HSEsol predicts that the (001) surface of ZnVO3 (space group Pnma) (5.0 Å film) has a maximum atom-resolved spin moment of 0.789 Bohr magnetons.
DFT (r2SCAN) gives the (101) surface of U2O2Te (space group I4/mmm) (3.7 Å film) a maximum atom-resolved spin moment of 2.740 Bohr magnetons.
LDA+U predicts that a sheet of UNI (space group P4/nmm) (1-layer-thick film) has a maximum atom-resolved spin moment of 1.633 Bohr magnetons.
DFT-PBEsol predicts that Ni substituting for In in a sheet of InSbGeTe4 (1 in 4) has a maximum atom-resolved spin moment of 0.301 Bohr magnetons.